We ran HSE06 on silver magnesium zinc fluoride (AgMgZnF6) (space group C2/c) and found that its calculated band gap is 2.7 eV.

We ran r2SCAN+U on copper palladium oxide (CuPdO3) (space group Cmmm) and found that its Cu–O nearest-neighbor distance is 1.87 angstrom and its Pd–O nearest-neighbor distance is 1.98 angstrom.